{"formula": "aqueous half-reaction [Ir(OH)5(H2O)]⁻ + e⁻ ⇌ [Ir(OH)5(H2O)]²⁻", "xc": "PBE0-D3(BJ)/SMD//B3LYP-D4 with 12 explicit outer waters", "remark": "the method's mean absolute error on like measurements is 0.19 V", "standard half-cell reduction potential versus SHE [V]": 0.05}
{"formula": "the aqueous half-reaction [CrO3Cl]⁻ + 2 H2O + 3 H⁺ + 3 e⁻ ⇌ [CrCl(OH)3(H2O)2]⁻", "xc": "LC-ωPBE-D3(BJ)/SMD//B3LYP-D4 with no outer waters", "remark": "the same calculation in ωB97M-V/SMD missed its lab check; the method's mean absolute error on like measurements is 0.44 V", "standard half-cell reduction potential versus SHE [V]": 1.07}
{"formula": "aqueous half-reaction [MoOF3(H2O)2] + H⁺ + e⁻ ⇌ [MoF3(OH)(H2O)2]", "xc": "ωB97M-V/C-PCM//B3LYP-D4 with no outer waters", "remark": "the same calculation in ωB97M-V/SMD missed its lab check", "standard half-cell reduction potential versus SHE [V]": -0.17}
{"formula": "the aqueous half-reaction [Cu(NH3)2(H2O)4]²⁺ + e⁻ ⇌ [Cu(NH3)2]⁺ + 4 H2O", "xc": "ωB97M-V/SMD//B3LYP-D4 with 12 explicit outer waters", "remark": "the method's mean absolute error on like measurements is 0.19 V", "standard half-cell reduction potential versus SHE [V]": 0.17}
{"formula": "aqueous half-reaction [CrOF4(OH)]⁻ + 3 H⁺ + 3 e⁻ ⇌ [CrF4(H2O)2]⁻", "xc": "r2SCAN-D4/SMD//B3LYP-D4 with 12 explicit outer waters", "remark": "the method's mean absolute error on like measurements is 0.30 V; a relaxation didn't converge; a species often fell apart among outer waters", "standard half-cell reduction potential versus SHE [V]": 1.77}
{"formula": "aqueous half-reaction [Cu(C2H4NO2)2(H2O)] + e⁻ ⇌ [Cu(C2H4NO2)2]⁻ + H2O", "case": "ligand, in any protonation state: glycinate", "xc": "r2SCAN-D4/SMD//B3LYP-D4 with 12 explicit outer waters", "remark": "the method's mean absolute error on like measurements is 0.30 V", "standard half-cell reduction potential versus SHE [V]": -0.38}
{"formula": "aqueous half-reaction [Cu(C10H12N2O8)]²⁻ + H2O + e⁻ ⇌ [Cu(C10H12N2O8)(H2O)]³⁻", "case": "ligand, in any protonation state: ethylenediaminetetraacetate", "xc": "ωB97M-V/SMD//B3LYP-D4 with no outer waters and a literature proton hydration energy", "remark": "this method missed its lab check; the method's mean absolute error on like measurements is 0.49 V", "standard half-cell reduction potential versus SHE [V]": -0.81}
{"formula": "the aqueous half-reaction [MoOCl(OH)2(H2O)2] + H⁺ + e⁻ ⇌ [MoCl(OH)3(H2O)2]", "xc": "ωB97M-V/C-PCM//B3LYP-D4 with no outer waters", "remark": "the same calculation in ωB97M-V/SMD missed its lab check", "standard half-cell reduction potential versus SHE [V]": -0.10}
{"formula": "aqueous half-reaction [Co(OH)4(H2O)2]⁻ + H⁺ + e⁻ ⇌ [Co(OH)3(H2O)]⁻ + 2 H2O", "xc": "PBE0-D3(BJ)/SMD//B3LYP-D4 with no outer waters", "remark": "the same calculation in ωB97M-V/SMD missed its lab check; the method's mean absolute error on like measurements is 0.38 V", "standard half-cell reduction potential versus SHE [V]": 1.96}
{"formula": "the aqueous half-reaction [MoO2F(OH)(H2O)2] + H⁺ + e⁻ ⇌ [MoOF(OH)2(H2O)2]", "xc": "LC-ωPBE-D3(BJ)/SMD//B3LYP-D4 with no outer waters", "remark": "the same calculation in ωB97M-V/SMD missed its lab check; the method's mean absolute error on like measurements is 0.44 V", "standard half-cell reduction potential versus SHE [V]": 0.30}
{"formula": "aqueous half-reaction [Ce(OH)3(H2O)4]⁺ + e⁻ ⇌ [Ce(OH)3(H2O)3] + H2O", "xc": "ωB97M-V/SMD//B3LYP-D4 with 12 explicit outer waters", "remark": "the method's mean absolute error on like measurements is 0.19 V", "standard half-cell reduction potential versus SHE [V]": 0.81}
{"formula": "aqueous half-reaction [SnF2(OH)2(H2O)2] + 2 e⁻ ⇌ [SnF2(OH)2]²⁻ + 2 H2O", "xc": "ωB97M-V/SMD//B3LYP-D4 with no outer waters and a literature proton hydration energy", "remark": "this method missed its lab check; the method's mean absolute error on like measurements is 0.49 V", "standard half-cell reduction potential versus SHE [V]": -0.33}
{"formula": "aqueous half-reaction [MoO2Cl2(OH)]²⁻ + H2O + H⁺ + e⁻ ⇌ [MoCl2(OH)4]²⁻", "xc": "PBE0-D3(BJ)/SMD//B3LYP-D4 with no outer waters", "remark": "the same calculation in ωB97M-V/SMD missed its lab check; the method's mean absolute error on like measurements is 0.38 V", "standard half-cell reduction potential versus SHE [V]": -0.26}
{"formula": "aqueous half-reaction [MoF3(OH)(H2O)2] + e⁻ ⇌ [MoF3(OH)(H2O)2]⁻", "xc": "PBE0-D3(BJ)/SMD//B3LYP-D4 with no outer waters and a literature proton hydration energy", "remark": "the same calculation in ωB97M-V/SMD missed its lab check; the method's mean absolute error on like measurements is 0.38 V", "standard half-cell reduction potential versus SHE [V]": -0.73}
{"formula": "aqueous half-reaction [MoO(OH)3(H2O)] + H2O + H⁺ + e⁻ ⇌ [Mo(OH)4(H2O)2]", "xc": "ωB97M-V/SMD//B3LYP-D4 with 12 explicit outer waters", "remark": "the method's mean absolute error on like measurements is 0.19 V", "standard half-cell reduction potential versus SHE [V]": -0.16}
{"formula": "aqueous half-reaction [Sn(OH)(H2O)5]³⁺ + 2 e⁻ ⇌ [Sn(OH)(H2O)3]⁺ + 2 H2O", "xc": "PBE0-D3(BJ)/SMD//B3LYP-D4 with no outer waters and a literature proton hydration energy", "remark": "the same calculation in ωB97M-V/SMD missed its lab check; the method's mean absolute error on like measurements is 0.38 V", "standard half-cell reduction potential versus SHE [V]": 0.95}
{"formula": "the aqueous half-reaction [Cu(H2NSO3)(H2O)5]⁺ + e⁻ ⇌ [Cu(H2NSO3)(H2O)3] + 2 H2O", "case": "ligand, in any protonation state: sulfamate", "xc": "PBE0-D3(BJ)/SMD//B3LYP-D4 with 12 explicit outer waters", "remark": "the method's mean absolute error on like measurements is 0.19 V", "standard half-cell reduction potential versus SHE [V]": 0.37}
{"formula": "aqueous half-reaction [MoOCl2(H2O)3] + e⁻ ⇌ [MoCl2(OH)2(H2O)2]⁻", "xc": "r2SCAN-D4/SMD//B3LYP-D4 with no outer waters and a literature proton hydration energy", "remark": "the same calculation in ωB97M-V/SMD missed its lab check; the method's mean absolute error on like measurements is 0.26 V", "standard half-cell reduction potential versus SHE [V]": -0.45}
{"formula": "aqueous half-reaction [MoOF(OH)3]⁻ + H2O + e⁻ ⇌ [MoF(OH)5]²⁻", "xc": "ωB97M-V/SMD//B3LYP-D4 with no outer waters and a literature proton hydration energy", "remark": "this method missed its lab check; the method's mean absolute error on like measurements is 0.49 V", "standard half-cell reduction potential versus SHE [V]": -1.29}
{"formula": "aqueous half-reaction [Co(OH)4(H2O)2]⁻ + e⁻ ⇌ [Co(OH)4]²⁻ + 2 H2O", "xc": "PBE0-D3(BJ)/SMD//B3LYP-D4 with 12 explicit outer waters", "remark": "the method's mean absolute error on like measurements is 0.19 V", "standard half-cell reduction potential versus SHE [V]": 1.05}
{"formula": "aqueous half-reaction [SnF2(H2O)4]²⁺ + 2 e⁻ ⇌ [SnF2(H2O)] + 3 H2O", "xc": "ωB97M-V/SMD//B3LYP-D4 with 12 explicit outer waters", "remark": "the method's mean absolute error on like measurements is 0.19 V", "standard half-cell reduction potential versus SHE [V]": 0.12}
{"formula": "the aqueous half-reaction [Ru(C5H7O2)(H2O)4]²⁺ + e⁻ ⇌ [Ru(C5H7O2)(H2O)4]⁺", "case": "ligand, in any protonation state: acetylacetonate", "xc": "r2SCAN-D4/SMD//B3LYP-D4 with no outer waters and a literature proton hydration energy", "remark": "the same calculation in ωB97M-V/SMD missed its lab check; the method's mean absolute error on like measurements is 0.26 V; a structure keeps a stray imaginary mode", "standard half-cell reduction potential versus SHE [V]": -0.04}
{"formula": "aqueous half-reaction [Cr(OH)2(H2O)4]⁺ + e⁻ ⇌ [Cr(OH)2(H2O)3] + H2O", "xc": "LC-ωPBE-D3(BJ)/SMD//B3LYP-D4 with no outer waters and a literature proton hydration energy", "remark": "the same calculation in ωB97M-V/SMD missed its lab check; the method's mean absolute error on like measurements is 0.44 V", "standard half-cell reduction potential versus SHE [V]": -0.71}
{"formula": "aqueous half-reaction [Cu(H3SiO4)(H2O)5]⁺ + e⁻ ⇌ [Cu(H3SiO4)(H2O)] + 4 H2O", "case": "ligand, in any protonation state: silicate", "xc": "LC-ωPBE-D3(BJ)/SMD//B3LYP-D4 with no outer waters and a literature proton hydration energy", "remark": "the same calculation in ωB97M-V/SMD missed its lab check; the method's mean absolute error on like measurements is 0.44 V", "standard half-cell reduction potential versus SHE [V]": 0.83}